Calculated properties

InZr<sub>2</sub>N<sub>3</sub> (Immm) / PBE / mean distance from In to its 6 nearest neighbours 2.336 Å
W<sub>2</sub>InCuO<sub>8</sub> (C2/c) / PBEsol / mean distance from In to its 6 nearest neighbours 2.158 Å